H_i near the pseudomorphic Si0.5Ge0.5/Si(001) interface (1.4 Å into the Si0.5Ge0.5 from interface 1, bonded to 1 Ge + 1 Si at charge +1, bonded to 1 Si at charge -1) was studied in r2SCAN (remark: one site in one model; its depth differs with its charge; the same calculation in HSE06 missed its lab check), where its thermodynamic charge transition level ε(+1/-1) referenced to the Si0.5Ge0.5 valence band maximum equals 0.01 eV. Within HSE06, a Ge dangling bond bonded to two Si atoms and one Ge atom near the interface between SiO2 and fully relaxed Si0.5Ge0.5(001) (0.5 Å into the Si0.5Ge0.5 from interface 2) (remark: one site in one model; one charge is only metastable; this method failed its lab check on Si and SiC) is found to have a thermodynamic charge transition level ε(+1/0) referenced to the Si0.5Ge0.5 valence band maximum of -0.48 eV, a trap depth below the Si0.5Ge0.5 conduction band edge, +1/0 transition of 1.41 eV, a trap energy E_T − E_V for the +1/0 transition, with respect to the a-SiO2 valence band of 3.78 eV and a trap level (+1/0) below E_C of a-SiO2 of 3.69 eV.